Formula; Case; Method; Remark; Bond dissociation energy at 0 K [eV]
the gas-phase dissociation Ge(OH)(Me-amd) → Ge(Me-amd) + OH; Me-amd: N,N'-dimethylacetamidinato; B2GP-PLYP-D3(BJ)//ωB97X-D3(BJ); not checked against measurements; 4.13
gas-phase dissociation InMe2(SiH3) → InMe2 + SiH3; -; CCSD(T)//ωB97X-D3(BJ); not checked against measurements; 2.67
gas-phase dissociation Mo(iPrCp)H2 → MoH2 + iPrCp; -; ωB97M-V//ωB97X-D3(BJ); not checked against measurements; 3.51
Cu(NH2) → Cu + NH2 (gas phase); -; CCSD(T)//ωB97X-D3(BJ); not checked against measurements; 2.65